Computed values

CaHf2Ni9 (space group R-3m)
functional: DFT (r2SCAN)
states at Fermi level with spin-orbit coupling: 0.81 per eV per atom
cohesive energy with spin-orbit coupling: 4.91 eV/atom

Pd4Cu2Au5 (space group C2/m)
functional: DFT (r2SCAN)
states at Fermi level with spin-orbit coupling: 0.42 per eV per atom